DFT results

At the DD-PBE0 on HSE06 geometries level, substitutional sulfur in Si-I (charge +1, spin 1/2, about C3v symmetry, nucleus: S with 4 Si at 2.42 to 2.46 Å, part of the defect, 2.45 Å from the atom with the most spin) (remark: the isotropic part lacks core polarization) shows an isotropic component of the sulfur-33 hyperfine interaction of 300 MHz and a ³³S anisotropic hf interaction constant b (A_parallel = a_iso + 2b) of 0.22 MHz.